r2SCANh predicts that In2GaAlP4 in R3m, rhombohedral has a calculated smallest direct gap of 1.772 eV.
When unstrained SiC (cubic, F-43m) is measured, the smallest direct gap is 6.0 eV (300 K). HSE06@PBE gives SiC in P6_3mc, hexagonal (+1.6% biaxial strain in the (0001) plane, other dimensions held) a calculated smallest direct gap of 4.101 eV.